Simulation summary

Compound	Theory	Shortest titanium-titanium bond from adsorbate to surface [angstrom]	Shortest Ti–Al bond length between adsorbate and surface [angstrom]	Shortest C–Al bond length between adsorbate and surface [angstrom]	Longest Ti-C bond length in the adsorbate [angstrom]	Longest C-C bond length in the adsorbate [angstrom]
Ti(CH3)Cp adsorbed on Al-terminated Al3Ti(110)	rev-vdW-DF2	2.77	2.78	2.14	2.43	1.43